First-principles data

r²SCAN on r²SCAN+rVV10 geometries predicts that a surface Cu atom (bonded to H and 9 Cu; level with the adsorbate-free surface's top heavy atom; one of 2 alike) beside the adsorbed product of the step GeH4 → GeH3* + H* on bare Cu(111) (coverage 1.14 per nm²) (remark: the product may have lower forms) has a ground-state q_Bader(Cu) of 0.07 e and a Bader charge of Cu with the core hole (hole charge included) of 0.56 e.
r2SCAN meta-GGA predicts that Cu_Si in Ni3Si in Pm-3m has a net Bader charge of copper of 0.04 e, a magnetic moment on the Cu atom of 0.04 μB, a V_rel of 1.6 Å^3 and a minimum Cu-Ni distance of 2.48 Å.
r²SCAN on r²SCAN+rVV10 geometries gives a surface Cu atom (bonded to H and O, and to C of the adsorbate; 0.6 Å below the adsorbate-free surface's top heavy atom) beside reacted AlEt3 (split into C4H10Al (on Cu and O) and C2H5O (with O from the slab, with no bond to the surface)) on bare Cu2O(111) (coverage 0.81 per nm²) (remark: another termination may be more stable; the surface is metastable, as it has a lower form; other products may be lower) a ground-state q_Bader(Cu) of 0.53 e and a Bader charge of Cu with the core hole (hole charge included) of 1.06 e.